Calculated properties

We ran DFT-PBEsol on CoCdSb4 (space group P21/c) and found that its mean density of states in a window of roughly ±0.4 eV centred on E_F is 0.658 states/eV per atom.